Calculated properties

| Formula | Space group | Case | Functional | Result |
|---|---|---|---|---|
| Rb3Bi3Te2SSe3 | #8 | - | r²SCAN | minimum optical phonon frequency ω_min at the Γ point (imaginary modes negative) 32.83 1/cm |
| Co2Al2Si | #164 | +2% uniaxial strain along [0001], other dimensions held | HISS | calculated band gap Eg 0.00 eV |